DFT results

r2SCAN on HSE06 geometries predicts that the Lu-Nb pair (Lu$_{\mathrm{Hf}}$–Nb$_{\mathrm{Hf}}$) in m-HfO$_2$ (charge -1, spin 1/2, about C1 symmetry, nucleus: Nb with 7 O at 2.00 to 2.27 Å, part of the defect and with the most spin) (remark: transition-metal guests' couplings missed their lab check; the orbital term is left out, and may be large; in a test radical the isotropic part was over 25% off the all-electron value) has an anisotropic hyperfine constant b of ⁹³Nb (A∥ = a + 2b) of 83.1 MHz.